Simulation summary

Within DFT (r2SCAN), YPd$_7$Sn$_2$ (I4/mmm, #139) is found to have an occupation n_4d per Y atom of 2.0, an Y 4d-band center vs. E$_F$ (occupied states) of -2.95 eV, an occupation n_4d per Pd atom of 9.4, a Pd 4d-band center vs. E$_F$ (occupied states) of -2.96 eV, an occupation n_5s per Sn atom of 1.4 and a Sn 5s-band center vs. E$_F$ (occupied states) of -7.92 eV. Within DFT (r2SCAN), La$_3$MnGaS$_7$ (P6$_3$, #173) is found to have a B/G of 1.99, a v$_l$ of 4.67 km s⁻¹, a transverse sound velocity of 2.56 km s⁻¹, an average sound velocity of 2.86 km s⁻¹, a Debye temperature of 299 K and a κ$_{min}$ of 0.67 W/(m·K).